DFT results

[DFT-PBEsol] TiCo2Sn (space group P4/mmm), -1% biaxial strain in the (001) plane (remark: without LO-TO splitting): highest phonon wavenumber at q = 0 (without LO–TO splitting) = 269 cm^-1